First-principles data

| Formula | System | Theory | Remark | Result |
|---|---|---|---|---|
| Cu(Me-amd) adsorbed on Al-terminated θ-CuAl2(001) precovered with 21.9 Cu per nm² | 1.46 nm² cell, Me-amd: N,N'-dimethylacetamidinate | rev-vdW-DF2 | the surface itself rearranges; the layer rearranges into a lower form than its reference; an adsorbed state may be short-lived; the layer has a lower arrangement that the search missed; the layer is metastable | shortest Cu_ads–Cu_surf distance 2.40 angstrom; nearest surface Cu distance from adsorbate N 2.04 angstrom; longest intra-adsorbate C-N bond length 1.48 angstrom; internal C-C bond length of the adsorbate 1.51 angstrom; intra-adsorbate Cu–N bond length 1.93 angstrom |
| Cu(P(CH3)3) adsorbed on Al/Cu-terminated η2-CuAl(001) (axes b < c < a) | - | rev-vdW-DF2 | - | shortest Cu_ads–Cu_surf distance 2.44 angstrom; nearest surface Al distance from adsorbate Cu 2.46 angstrom; intra-adsorbate Cu–P bond length 2.19 angstrom; intra-adsorbate C–P bond length 1.83 angstrom |